Formula & Space group & System & measured & Theory & Theoretical largest spacing between adjacent energy levels near the Fermi level [eV] & Theoretical highest occupied to lowest unoccupied eigenvalue gap [eV] \\
\hline
monoclinic cesium mercury selenide (Cs$_2$Hg$_3$Se$_4$) & #12 & neutral $\mathrm{Se_{Hg}}$ (next to 2 Se), 36-atom supercell & undoped Cs2Hg3Se4 (Ibam): band gap = 2.6 eV & evGW0@PBEsol & 1.903 & 1.903 \\
orthorhombic magnesium zinc oxide (Mg$_3$Zn$_4$O$_7$) & #44 & neutral $\mathrm{V_{Zn}}$ (site 1 of 2), 28-atom supercell & - & PBEsol+D3(BJ) & 1.589 & 0.000 \\